DFT results

Compound	Symmetry	Case	Functional	Remark	Result
bixbyite indium(III) oxide	Ia-3, #206	Zn substituting for In (ZnIn), charge +1, spin 1, on the In site with 6 O at a mean 2.19 Å, about C2 symmetry, nucleus: In with 6 O at 2.15 to 2.26 Å, 2.26 Å from the atom with the most spin, mean of 2 alike	DD-PBE0 on HSE06 geometries	a lower, rearranged state exists	NQCC of ¹¹⁵In 169 MHz; spin density integrated over the atom's Voronoi cell -0.005 electrons
IGZO (InGaZnO$_4$)	P2/m, #10	Si-vacancy pair (SiGa–VGa), Ga and Zn ordered in rows, charge -1, spin 1/2, about C1 symmetry, nucleus: In with 6 O at 2.09 to 2.29 Å, 4.83 Å from the atom with the most spin	hybrid DFT (HSE06)	this charge is never the stable one	NQCC of ¹¹⁵In 221 MHz; EFG asymmetry parameter η 0.62; spin density integrated over the atom's Voronoi cell 0.000 electrons